First-principles data

With r2SCAN, we obtain for SnGe<sub>4</sub>Si<sub>9</sub> (space group R3m, rhombohedral) a lattice constant a of 3.942 Å and a lattice constant c of 67.87 Å.
Calculations on a neutral magnesium-site vacancy (next to 2 Cu, 1 Ir, 5 La and 4 Mg) in CuIrLa<sub>2</sub>Mg<sub>4</sub> (space group Amm2, orthorhombic) (24 atoms per supercell, pure elements as reference) with TM (remark: doubtful: it includes the strain energy of another functional's geometry) yield a formation energy of 1.8 eV.
Calculations on a neutral Se vacancy (site 2 of 2) in ZrSe2 (space group P63/mmc) (36-atom cell) with r2SCAN+D3(BJ) yield a mean outward shift of the defect site's first shell of neighbours of 0.377 Å and a largest shift of a host atom of 1.614 Å.
Calculations on Hg<sub>8</sub>Cd<sub>2</sub>Se<sub>3</sub>STe<sub>6</sub> (space group Pm, monoclinic) with PET-MAD-S 1.6 (machine-learned potential) yield a volume of 33 Å³ per atom.
Calculations on a neutral germanium-site vacancy in Cs<sub>2</sub>GeBr<sub>6</sub> (space group Fm-3m, cubic) (36 atoms per supercell, pure elements as reference) with r2SCAN+rVV10 yield a formation energy of 5.5 eV.
Calculations on a neutral Y vacancy (site 3 of 3) in Y5SiSe5 (space group P-1) (33-atom cell, from the pure elements) with r2SCAN+rVV10 (remark: doubtful: it includes the strain energy of another functional's geometry) yield a formation energy of 4.3 eV.
Calculations on a neutral Ag-on-Cu antisite in AuAgCu2 (space group Pmmm) (32-atom cell) with r2SCAN+SOC yield a density of states within about 0.4 eV of the Fermi level of 0.264 states/eV per atom.
Calculations on the (001) CoLaGe<sub>2</sub> surface (space group Cmcm, orthorhombic) (t<sub>film</sub> = 12.6 Å) with r2SCAN+rVV10 (remark: doubtful: it includes the strain energy of another functional's geometry) yield a surface energy of 1.4 J/m².
With r2SCAN, we obtain for an antimony dopant on a tellurium site in Zn<sub>3</sub>BeTe<sub>4</sub> (space group P-43m, cubic) (1/16 substitution) (remark: doubtful) a substitution energy of 1.7 eV.
With r2SCAN, we obtain for TlLi<sub>2</sub>I<sub>3</sub> (space group P-4m2, tetragonal) a mean electron effective mass of 0.48 electron masses.
With PBEsol, we obtain for the (001) PtIrCa<sub>4</sub> surface (space group C2/c, monoclinic) (t<sub>film</sub> = 5.2 Å) a density of states within about 0.2 eV of the Fermi level of 0.518 states/eV per atom.
Calculations on SnCu<sub>4</sub>Pt<sub>3</sub> (space group P-1, triclinic) with vdW-DF-cx yield a density of states within about 0.4 eV of the Fermi level of 0.342 states/eV per atom.